Q: What does HSE give for Ho2SbO2 (space group I4/mmm)?
A: The near-Fermi-level density of states (DOS, window half-width ≈ 0.2 eV) is 0.773 states/eV per atom, the spin polarization P close to the Fermi level is -86.74 % and the maximum spin magnetic moment on a single atom is 3.832 Bohr magnetons.

Q: What does r²SCAN+SOC give for a (100)-oriented Y5SiSe4 surface (space group No. 87) (18.1 Å thick film)?
A: The near-Fermi-level density of states (DOS, window half-width ≈ 0.2 eV) is 0.380 states/eV per atom.

Q: What does r²SCAN+D3(BJ)+SOC give for the (010) surface of ZrTiNbN3 (space group C2/c) (14.0 Å film)?
A: The near-Fermi-level density of states (DOS, window half-width ≈ 0.2 eV) is 0.399 states/eV per atom.

Task: estimate the HSE result for Hf5Ru4Ni (space group P4/mmm).
Answer: near-Fermi-level density of states (DOS, window half-width ≈ 0.2 eV) 0.405 states/eV per atom